Calculated properties

With RPBE//rev-vdW-DF2, we obtain for CHCCHCHC adsorbed on the Ir(100) surface (remark: the same calculation in rev-vdW-DF2 missed its lab check) a formation energy (against CH4(g) and H2(g)) of 5.70 eV.
With r²SCAN+rVV10//rev-vdW-DF2, we obtain for CH2CH2I on Mo(110) with 5.3 preadsorbed I atoms per nm² (cell cross-section 1.12 nm^2) (remark: the same calculation in rev-vdW-DF2 missed its lab check on clean surfaces; the layer rearranges into a higher form than its reference, and a lower one may exist) a formation energy (against CH4(g), HI(g) and H2(g)) of 1.59 eV.
With HISS, we obtain for a V_Si defect in the near-interface region of SiO2-on-Si0.75Ge0.25(110) with Si0.75Ge0.25 pseudomorphically strained to Si (depth 0.8 Å in Si0.75Ge0.25 from interface 1, site bonded to 1 O and 3 Si, EF at VBM of Si0.75Ge0.25, relative to Si) (remark: one site in one model; includes a wider rearrangement of the stack; not checked against measurements) a formation energy (charge +1) of 2.30 eV, a formation energy (charge -1) of 3.21 eV and a formation energy (charge -2) of 4.79 eV.
Calculations on PF2(ads) on CoSi2(110) with Co/Si termination with rev-vdW-DF2 (remark: this method missed its lab check) yield a formation energy (against HF(g), PH3(g) and H2(g)) of -1.65 eV.
Calculations on SiH2CH3 on CH3-covered, Si-terminated NiSi2(111) (CH3 coverage 5.2 nm⁻²) (cell cross-section 1.15 nm^2) with r²SCAN+rVV10//rev-vdW-DF2 (remark: the same calculation in rev-vdW-DF2 missed its lab check on clean surfaces) yield a formation energy (against CH4(g), SiH4(g) and H2(g)) of -0.33 eV and a change in adsorption energy from the clean surface (positive if weaker) of 0.25 eV.
With RPBE//rev-vdW-DF2, we obtain for hydrogen adatom on Si-terminated TaSi2(10-12) bearing 7.9 preadsorbed Si atoms per square nanometre (cell cross-section 1.53 nm^2) (remark: the same calculation in rev-vdW-DF2 missed its lab check on clean surfaces) a formation energy (against H2(g)) of 0.02 eV and a change in adsorption energy from the clean surface (positive if weaker) of 0.24 eV.
With r2SCAN, we obtain for interstitial H near the interface of SiO2 on the polar faces of 4H-SiC (3.1 Å into the amorphous SiO2 from interface 2, the C face, (000-1), of 4H-SiC against SiO2, bonded to 1 O at charge +1, bonded to 1 O at charge -1, Fermi level at the VBM of 4H-SiC, against H2 molecules) (remark: one site in one model; its rebonding leaves an atom further out short of a bond; the H stays a proton, with its electrons on the stack's own atoms; not checked against measurements) a formation energy (charge 0) of -1.30 eV and a formation energy (charge -1) of 0.27 eV.
With HISS, we obtain for near-interfacial O_i defect in an a-Al2O3/a-InGa3Zn2O8 stack (5.8 Å into the amorphous InGa3Zn2O8 from interface 1, bonded to 1 O at charge +2, bonded to 1 Ga + 2 In + 1 Zn at charge -2, Fermi level at the VBM of amorphous InGa3Zn2O8, against O2 molecules) (remark: one site in one model; the defect moves or rebonds away from this site; not checked against measurements) a formation energy (charge 0) of 0.77 eV.
Calculations on N(CH3)2 adsorbed on the Si-terminated NbSi2(10-12) surface precovered with 13.7 Si atoms/nm² (cell cross-section 1.53 nm^2) with RPBE//rev-vdW-DF2 (remark: the same calculation in rev-vdW-DF2 missed its lab check on clean surfaces; the surface itself rearranges; the layer rearranges into a higher form than its reference, and a lower one may exist; the layer has a lower arrangement that the search missed) yield a formation energy (against CH4(g), NH3(g) and H2(g)) of 1.70 eV and a change in adsorption energy from the clean surface (positive if weaker) of -0.05 eV.
With HSE06 (relaxed in HSE06), we obtain for interstitial Cl in amorphous InGaZnO4 of low density (5.24 g/cm³) (at a site where it rests at charge -1 as a chloride ion, with Cl bonded to In at 2.60 Å, Fermi level at the conduction band minimum, against ½Cl2) (remark: a learned potential made the glass; not checked against measurements; one site in one model) a formation energy (charge -1) of -1.20 eV.
With optB88-vdW//rev-vdW-DF2, we obtain for Al adatom on Ru(0001) precovered with 13.2 Al atoms per nm² (cell cross-section 1.59 nm^2) (remark: the same calculation in rev-vdW-DF2 missed its lab check on clean surfaces; the surface itself rearranges; the search may have missed a lower arrangement of the layer) a formation energy (against Al(s)) of -0.57 eV.
Calculations on interstitial O near the interface of amorphous HfO2 on amorphous In2O3 (2.9 Å into the amorphous In2O3 from interface 2, bonded to 1 Hf + 2 In at charge +1, bonded to 4 In at charge -2, Fermi level at the VBM of amorphous In2O3, against O2 molecules) with r2SCAN (remark: one site in one model; not checked against measurements) yield a formation energy (charge +2) of -0.50 eV.
With rev-vdW-DF2, we obtain for SiIOH on the Mo/Si-terminated (110) surface of tetragonal MoSi2 (remark: this method missed its lab check; some starts fell apart, so it may be short-lived) a formation energy (against H2O(g), SiH4(g), HI(g) and H2(g)) of -2.97 eV.
With HSE06, we obtain for O interstitial near the SiO2–Si(110) interface (d = 1.2 Å into Si, interface 2, q = 0: bonded to 2 Si, q = -2: bonded to 2 Si, EF at VBM of Si, referenced to O2 molecules) (remark: one site in one model; its rebonding leaves an atom further out short of a bond; a charge may be bound only by the small cell; not checked against measurements) a formation energy (charge -1) of 0.23 eV.
With HSE06, we obtain for C interstitial near the SiO2/Si3N4 interface (1.3 Å into the amorphous SiO2 from interface 2, bonded to 1 N + 1 O + 1 Si at charge +2, bonded to 1 O + 2 Si at charge -2, Fermi level at the VBM of amorphous Si3N4, against graphite) (remark: one site in one model; not checked against measurements) a formation energy (charge -1) of 5.34 eV and a formation energy (charge -2) of 9.12 eV.
With HSE06, we obtain for an O vacancy near the interface of amorphous La2O3 on amorphous SiO2 (0.5 Å into the amorphous La2O3 from interface 1, at a site bonded to 2 La + 1 Si, Fermi level at the VBM of amorphous La2O3, against O2 molecules) (remark: one site in one model; a nearby site is lower; a lower state of another sort isn't counted; not converged with the cell's size; a lower structure may be missing; not checked against measurements) a formation energy (charge +2) of 2.13 eV.